DFT results

| Compound | Space group | Case | Method | Remark | Result |
|---|---|---|---|---|---|
| In2BiSe2S2 | Imma | - | OFR2 | doubtful: it includes the strain energy of another functional's geometry | mixing enthalpy with respect to Imma In2BiS4 and Imma In2BiSe4 7.237 meV/atom |
| In4HgSe3 | Pmn21 | - | PBEsol | - | volume 32.3 A^3/atom |
| hexagonal-diamond germanium | - | B_Ge center, 1/48 substitution | PBEsol | doubtful | substitutional energy 0.73 eV |
| rhombohedral Mn3Sn2S2 | R-3m | - | rev-vdW-DF2+U | doubtful: the moment doesn't fit the electron count, so bands are partly filled on this k-mesh | computed HOMO-LUMO gap 0.000 eV |
| monoclinic Co3Pt4Ni2 | C2/m | - | EAM (force field) | - | lowest zone-centre optic mode frequency (negative when imaginary) 67.42 cm⁻¹ |
| monoclinic Ta4Nb2C5(110) surface | C2/m | 9.0 Å slab | r2SCAN | - | mean nearest-neighbour (NN) spacing 2.091 Å; distance between the top and bottom atomic planes of the slab 7.915 Å; shortest interatomic distance d_min 2.012 Å |
| Ca5Ag | P4/mmm | (110) surface, 10.6 Å film | r2SCAN | doubtful | electronic density of states near the Fermi level (within about 0.2 eV) 1.099 states/eV per atom |
| tetragonal TaNb2Rh3 | P4/mmm | W_Ta center, 1/4 substitution | r2SCAN | - | electronic density of states near the Fermi level (within about 0.4 eV) 0.754 states/eV per atom |
| hexagonal Mg6CuGa2 | P-62m | V_Ga^× center, simulation box of 27 atoms | LDA | - | electronic density of states near the Fermi level (within about 0.4 eV) 0.354 states/eV per atom |
| Ti5ZnGa2 | I4/mmm | (100) surface, 9.9 Å film | LDA | - | electronic density of states near the Fermi level (within about 0.2 eV) 1.209 states/eV per atom |
| tetragonal Sr2IrN2 | I4/mmm | V_N^× center, simulation box of 25 atoms | PBEsol | - | electronic density of states near the Fermi level (within about 0.4 eV) 0.696 states/eV per atom |
| tetragonal YCoSi | P4/nmm | Ti_Y center, 1/8 substitution | HSE06 | - | electronic density of states near the Fermi level (within about 0.4 eV) 0.363 states/eV per atom |
| rhombohedral Pb4SnSeTe4 | R-3m | - | DSH | - | computed widest band gap in the vicinity of the Fermi level 0.703 eV; computed HOMO-LUMO gap 0.703 eV |
| rhombohedral La2GaTe(11-20) surface | R-3m | 6.5 Å slab | HSE06 | doubtful: it includes the strain energy of another functional's geometry | surface energy σ 0.85 J m-2 |
| PtZn3 | - | (100) surface slab, thickness ~8 Å, Pd replacing the outermost Pt atoms | rev-vdW-DF2 | doubtful | E_vac − E_F 4.73 eV |
| PtPd3Bi8 | R-3 | - | r2SCAN | - | electronic density of states near the Fermi level (within about 0.4 eV) 0.419 states/eV per atom |